Simulation summary

Calculations on Xe (P63/mmc) (at 6 GPa) with HSE06+D3 yield a calculated band gap of 7.70 eV. Experiment gives Xe (solid) a band gap of 9.3 eV (solid, at zero pressure).